EAM (force field) gives Pd₂Cu₃ (P4/mmm) (sheared by +1.12% between the [110] and [001] axes) a strain energy of 0.360 meV atom⁻¹ and a shear stress component of 0.765 GPa.
PBE predicts that Co₃NiSi₈ (C2/m) (+0.5% equibiaxial strain in (001)) has a near-Fermi-level density of states (DOS, window half-width ≈ 0.4 eV) of 0.267 states/eV per atom, a strain energy of 0.537 meV atom⁻¹ and an average in-plane stress (tensile positive) of 1.288 GPa.